the gas-phase dissociation AlMe2(StBu) → AlMe2 + StBu was studied in ωB97M-V//ωB97X-D3(BJ) (remark: not checked against measurements), where its 0 K bond dissociation energy equals 4.06 eV.